DFT results

With GGA-PBEsol, we obtain for Ge4SSe3 (space group Pmmm) (remark: without LO-TO splitting) a highest phonon wavenumber at q = 0 (without LO–TO splitting) of 191 cm^-1.
With r2SCAN+D3(BJ), we obtain for Ge3H12GaN (space group R3m) (remark: without LO-TO splitting) a highest phonon wavenumber at q = 0 (without LO–TO splitting) of 2208 cm^-1.
With r2SCAN+rVV10, we obtain for PbSe (space group R-3m) (remark: without LO-TO splitting) a highest phonon wavenumber at q = 0 (without LO–TO splitting) of 185 cm^-1.
With GGA-PBEsol, we obtain for tetragonal AlCuAu2 (space group P4/mmm, tetragonal) (remark: without LO-TO splitting) a highest phonon wavenumber at q = 0 (without LO–TO splitting) of 225 cm^-1.
Calculations on Zn3MoO6 (space group R-3) with r2SCAN meta-GGA (remark: without LO-TO splitting) yield a highest phonon wavenumber at q = 0 (without LO–TO splitting) of 812 cm^-1.
With PET-OMat-S (machine-learned potential), we obtain for hexagonal AlAgTi (space group P63/mmc, hexagonal) (remark: without LO-TO splitting) a highest phonon wavenumber at q = 0 (without LO–TO splitting) of 301 cm^-1.
With GGA-PBEsol, we obtain for Zn5SnSi (space group P4/mmm) (remark: without LO-TO splitting) a highest phonon wavenumber at q = 0 (without LO–TO splitting) of 257 cm^-1.
With r2SCAN meta-GGA, we obtain for orthorhombic Hf2PbSrO6 (space group Imm2, orthorhombic) (uniaxial ε_[001] = +2%, ε⊥ = 0) (remark: without LO-TO splitting) a highest phonon wavenumber at q = 0 (without LO–TO splitting) of 793 cm^-1.
With PET-OMat-S (machine-learned potential), we obtain for trigonal Al3GaAs2Sb2 (space group P3m1, trigonal) (under +1.12% shear between [0001] and [11-20]) (remark: without LO-TO splitting) a highest phonon wavenumber at q = 0 (without LO–TO splitting) of 353 cm^-1.
With GGA-PBEsol, we obtain for AlHf4N4 (space group I4/m) (on the lattice of ScHf4N4) (remark: without LO-TO splitting) a highest phonon wavenumber at q = 0 (without LO–TO splitting) of 514 cm^-1.
Calculations on tetragonal GaMgPt2 (space group P4/mmm, tetragonal) with r2SCAN meta-GGA (remark: without LO-TO splitting) yield a highest phonon wavenumber at q = 0 (without LO–TO splitting) of 286 cm^-1.
With DFT-LDA, we obtain for rhombohedral TlCsO2 (space group R-3m, rhombohedral) (remark: without LO-TO splitting) a highest phonon wavenumber at q = 0 (without LO–TO splitting) of 415 cm^-1.
With GGA-PBEsol, we obtain for SrCdZn2Si2 (space group P-3m1) (remark: without LO-TO splitting) a highest phonon wavenumber at q = 0 (without LO–TO splitting) of 293 cm^-1.
Calculations on rhombohedral Ga2InB2Sb5 (space group R3m, rhombohedral) with PET-MAD-S 1.6 (machine-learned potential) (remark: without LO-TO splitting) yield a highest phonon wavenumber at q = 0 (without LO–TO splitting) of 544 cm^-1.
With PET-OMat-S (machine-learned potential), we obtain for YSc2S3 (space group P-3m1) (remark: without LO-TO splitting) a highest phonon wavenumber at q = 0 (without LO–TO splitting) of 300 cm^-1.
With MACE-MPA-0 (machine-learned potential), we obtain for KAgZn3O4 (space group Cm) (remark: without LO-TO splitting) a highest phonon wavenumber at q = 0 (without LO–TO splitting) of 522 cm^-1.